Simulation summary

At the DFT (PBE) level, GeSb2Te4 in I-4m2 shows a formation energy per atom of -0.01 eV per atom. When GeSb2Te4 (layered tetradymite-like, R-3m) is measured, the formation enthalpy is -79.14 kJ/mol (298 K, silver-saturated, extrapolated from 455-505 K, EMF of galvanic cells). According to DFT (LDA), Sr2HfTaO6 in I4/m (remark: doubtful: it includes the strain energy of another functional's geometry) has a formation energy per atom of -3.53 eV per atom. At the PET-OMat-S (machine-learned potential) level, MoTi2Al in Fm-3m shows a formation energy per atom of -0.32 eV per atom. According to DFT (LDA), dolomite-type MgCdC2O6 in R-3 has a formation energy per atom of -1.91 eV per atom.